Calculated properties

1. tetragonal Sr8Sb4OF2 (I4/mmm, #139): r2SCAN+rVV10 calculated energy band gap 1.31 eV
2. tetragonal GaMoO4 (I41md, #109): r2SCAN+U, quasi-harmonic to first order mean linear thermal expansivity α (r2SCAN+U, T = 300 K) 4.7 10⁻⁶/K, r2SCAN+U mean CLTE, 300 K to 1000 K 6.0 10⁻⁶/K, average Grüneisen parameter at 300 K (r2SCAN+U) 1.07, r2SCAN+U thermal pressure coefficient at 300 K 3.05 MPa/K
3. HoMo6Se8 (R-3), (10-11) surface: r2SCAN E_surf 0.41 J m-2
4. monoclinic CdPbSbP (Cc, #9): r2SCAN+rVV10 net spin moment 0.00 μ_B/atom
5. orthorhombic SiSe (Cmc21, #36): r2SCAN surface area fraction of the dominant form on the equilibrium crystal shape 87 %
6. tetragonal FeAl (P4/mmm, #123), (110) surface: r2SCAN E_surf 1.80 J m-2
7. cubic WRu2Be (Fm-3m, #225): r2SCAN incompressibility 290 GPa
8. monoclinic NaBa17Cr12S36 (C2, #5), (100) surface: r2SCAN E_surf 0.65 J m-2